Calculations on Rb2CaCl4 (space group I4/mmm) with PET-MAD-S 1.6 (machine-learned potential) yield a shear modulus (Hill average) of 10.20 GPa, a Young's modulus (Hill average) of 26.20 GPa, an elastic constant C11 of 48.36 GPa, an elastic constant C12 of 4.72 GPa, an elastic constant C13 of 9.44 GPa and an elastic constant C33 of 38.32 GPa.

Calculations on Hg1 S3 Zn2 (space group R3m) with PET-OMat-S+D3(BJ) (machine-learned potential) yield a shear modulus (Hill average) of 26.08 GPa, a Young's modulus (Hill average) of 69.39 GPa, an elastic constant C11 of 99.44 GPa, an elastic constant C12 of 50.32 GPa, an elastic constant C13 of 46.69 GPa and an elastic constant C33 of 130.0 GPa.

Calculations on Mg1 Se2 Te3 Zn4 (space group R3m) with PET-MAD-S 1.6+D3(BJ) (machine-learned potential) yield a shear modulus (Hill average) of 23.23 GPa, a Young's modulus (Hill average) of 60.53 GPa, an elastic constant C11 of 87.49 GPa, an elastic constant C12 of 34.71 GPa, an elastic constant C13 of 30.22 GPa and an elastic constant C33 of 95.15 GPa.

Calculations on Ge8 Pb3 Sn1 (space group Cm) with MACE-MPA-0 (machine-learned potential) yield a shear modulus (Hill average) of 16.43 GPa, a Young's modulus (Hill average) of 44.02 GPa, a highest zone-centre vibration of the computed cell of 232.2 cm⁻¹, an energy of mixing from SnGe2 and PbGe2 in the Imma structure of 8.445 meV/atom, a Poisson's ratio (Hill average) of 0.339 and a longitudinal speed of sound in a polycrystal of 3.236 km/s.